Simulation summary

Calculations on Sb substituting for Si at the metastable form of the coincidence interface of Si-terminated NiSi2(111) with N-terminated TiN(111) (preferred site, area per solute 0.88 nm², surface cell ratio 7:12, relative rotation 10.9°, residual TiN strain -2.8% / -2.8%) with r2SCAN meta-GGA (remark: an idealized interface, with no sites tried inside the TiN; the clean interface may be only metastable) yield a shortest Sb-N distance from the solute of 2.10 Å, a shortest Sb-Ni distance from the solute of 2.48 Å, a shortest Sb-Si distance from the solute of 2.81 Å, a Bader charge of the Sb solute of 0.79 e and a Voronoi volume of the Sb solute of 16.0 Å³.